Computed values

With r2SCAN meta-GGA, we obtain for orthorhombic Ti₃Mo₂Pt (010) [Cmmm] (6.6 Å slab) a work function of 4.34 eV.

With MVS, we obtain for tetragonal Hf₃Se [I4̄] a calculated band gap of 0.00 eV.

With HISS, we obtain for a substitutional vanadium atom in palladium (1/27 substitution) a density of states within about 0.4 eV of the Fermi level of 1.001 states/eV per atom.

With GGA-PBEsol, we obtain for cubic Sr₂OsH₆ (110) [Fm3̄m] (5.3 Å slab) a calculated band gap of 1.99 eV.

Calculations on O substituting for N (next to 3 Hf and 3 Ti) in HfZrTi2N4 [R-3m] (25% O) with LDA (VWN) yield a density of states within about 0.4 eV of the Fermi level of 0.416 states/eV per atom.

Calculations on cubic PdNiZnIn (110) [F4̄3m] (10.9 Å slab) with r2SCAN meta-GGA yield a mean distance to the nearest neighbour of 2.590 Å, a distance between the film's outermost nuclei of 9.290 Å and a shortest distance between two atoms of 2.483 Å.

With r2SCAN meta-GGA, we obtain for Ta2WSi2 [P4/mbm] a volume of 15.1 Å³ per atom.

Calculations on the (101) surface of CaAuBi2 [P4/nmm] (12.6 Å film) with HSE06 hybrid DFT yield a work function of 4.16 eV.